DFT results

Q: What does r2SCAN give for MnCo2Ga3 in P4/mmm?
A: The high-frequency edge of the phonon DOS is 284 cm^-1, the average phonon frequency is 183 cm^-1, the Debye temperature θ_D from the average phonon frequency is 351 K, the width of the largest phonon bandgap is 0 cm^-1, the zero-point energy is 34.0 meV per atom and the specific heat capacity at constant volume c_V (T = 298 K) is 0.366 J/(g K).

Q: What does r2SCAN give for soddyite (U2SiO8·2H2O)?
A: The high-frequency edge of the phonon DOS is 3680 cm^-1, the highest LO phonon frequency at Γ is 3680 cm^-1, the average phonon frequency is 687 cm^-1, the Debye temperature θ_D from the average phonon frequency is 1319 K, the width of the largest phonon bandgap is 2007 cm^-1 and the zero-point energy is 127.8 meV per atom.

Q: What does r2SCAN give for fcc Cu?
A: The high-frequency edge of the phonon DOS is 259 cm^-1, the average phonon frequency is 172 cm^-1, the Debye temperature θ_D from the average phonon frequency is 330 K, the width of the largest phonon bandgap is 0 cm^-1, the zero-point energy is 32.0 meV per atom and the specific heat capacity at constant volume c_V (T = 298 K) is 0.369 J/(g K).
As measured, it has a Debye temperature of 343 K (low-temperature value).

Task: estimate the r2SCAN result for LaMgIrO6 in P312 (remark: has imaginary modes; may be too low, without LO-TO splitting).
Answer: high-frequency edge of the phonon DOS 759 cm^-1

Q: What does r2SCAN give for BaHf(BO3)2 in R-3c?
A: The high-frequency edge of the phonon DOS is 1405 cm^-1, the highest LO phonon frequency at Γ is 1405 cm^-1, the average phonon frequency is 496 cm^-1, the Debye temperature θ_D from the average phonon frequency is 952 K, the width of the largest phonon bandgap is 234 cm^-1 and the zero-point energy is 92.3 meV per atom.

Q: What does r²SCAN+U give for SrMnO4 in P2_1/c (remark: may be too low, without LO-TO splitting)?
A: The high-frequency edge of the phonon DOS is 956 cm^-1.

Task: estimate the r²SCAN+U result for NiV2O6 in P-1.
Answer: high-frequency edge of the phonon DOS 1033 cm^-1, highest LO phonon frequency at Γ 1033 cm^-1, average phonon frequency 413 cm^-1, Debye temperature θ_D from the average phonon frequency 792 K, width of the largest phonon bandgap 46 cm^-1 and zero-point energy 76.7 meV per atom

Q: What does r²SCAN+U give for jarosite-type RbFe3(SeO4)2(OH)6?
A: The high-frequency edge of the phonon DOS is 3623 cm^-1, the highest LO phonon frequency at Γ is 3623 cm^-1, the average phonon frequency is 675 cm^-1, the Debye temperature θ_D from the average phonon frequency is 1295 K, the width of the largest phonon bandgap is 2525 cm^-1 and the zero-point energy is 125.6 meV per atom.